First-principles data

HSE06 hybrid DFT gives the Ge vacancy in MgGe2O5 (P-1) (Wyckoff 2i, at 0.31 0.68 0.76 in direct coordinates) (remark: further charges may be stable) a transition level ε(2+/0) measured from the VBM of 1.66 eV, a transition level ε(2+/0) measured down from the CBM of 3.00 eV, a transition level ε(0/4−) measured from the VBM of 2.61 eV and a transition level ε(0/4−) measured down from the CBM of 2.05 eV.